We ran HSE06 on monoclinic Ba7SnV16O40(SeO3)8 in Pm, no. 6 and found that its calculated bandgap energy is 2.26 eV. When hexagonal YCo3Al2 in P6_222, no. 180 is calculated with r²SCAN, the magnetic moment is 0.77 μB/atom. When the (20-1) surface plane of monoclinic CuSe2O6 in Cc, no. 9 is calculated with r2SCAN+U+rVV10 (remark: perhaps lowered by a distortion), the surface formation energy is 0.37 J/m². We ran r²SCAN on cubic Ca3Zn3W2O12 in Ia-3d, no. 230 and found that its cell volume per atom is 12.3 Å³ per atom. When triclinic Gd16MnSi7O40 in P1, no. 1 is calculated with r²SCAN, the crystallographic density D_x is 6.77 g/cc, the energy above the convex hull of competing phases is 18 meV/atom and the atomization energy per atom is 6.84 eV per atom. When hexagonal MgMoN2 in P6_3/mmc, no. 194 is calculated with r²SCAN, the ΔE_f is -1.08 eV per atom. We ran r2SCAN+rVV10 on Ba2BiAlO6 in Fm-3m and found that its cell volume per atom is 13.3 Å³ per atom. When rhombohedral FeMo(BO3)2 in R-3, no. 148 is calculated with r2SCAN+U, the magnetic moment is 0.20 μB/atom. We ran r²SCAN on In3AlS6 in R3 and found that its cell volume per atom is 20.9 Å³ per atom. When trigonal La2WO6 in P-3, no. 147 is calculated with r2SCAN+U, the average surface energy γ_avg of the Wulff particle is 0.79 J/m², the dominant facet family's share of the equilibrium crystal shape (ECS) area is 64 %, the flatness of the equilibrium crystal shape is 1.11, the elongation of the crystal's equilibrium form is 1, the sphericity of the equilibrium crystal shape is 0.90 and the 5 nm particle formation energy is -3.185 eV per atom. When trigonal Mg10GeTe12 in P3, no. 143 is calculated with r2SCAN+rVV10, the ΔE_f is -0.86 eV per atom. We ran r²SCAN on AlW2O6 in P-1 and found that its crystallographic density D_x is 8.76 g/cc, its energy above the convex hull of competing phases is 48 meV/atom, its atomization energy per atom is 6.52 eV per atom and its DOS at E_F is 0.20 per eV per atom. When rhombohedral NaTi2(PO4)3 in R-3c, no. 167 is calculated with HSE06, the calculated smallest direct band-gap energy E_g,dir is 4.32 eV. When YHf2Zr10C8O8 in C2/m is calculated with r²SCAN, the magnetic moment is 0.00 μB/atom. We ran r²SCAN on Nb2Mo7C6O2N2 in P63/mmc and found that its crystallographic density D_x is 8.07 g/cc, its energy above the convex hull of competing phases is 66 meV/atom, its atomization energy per atom is 6.66 eV per atom and its DOS at E_F is 0.26 per eV per atom. When tetragonal Ag2HgSiS4 in I-42m, no. 121 is calculated with HSE06, the calculated bandgap energy is 1.53 eV.